DFT results

crystal & system & functional & remark & total electron-impact ionization cross section at 500 eV [Å²] & total electron-impact ionization cross section at 1000 eV [Å²] \\
\hline
gaseous NbF5 & name: niobium pentafluoride & binary-encounter-Bethe (BEB) theory on Hartree-Fock orbitals with an ωB97M-V threshold & not checked against measurements; Hartree-Fock's electronic state may differ from DFT's & 5.10 & 3.29 \\
gaseous SiF4 & name: silicon tetrafluoride & binary-encounter-Bethe (BEB) theory on Hartree-Fock orbitals with an ωB97M-V threshold & not checked against measurements; its ionization threshold is unsure & 3.72 & 2.39 \\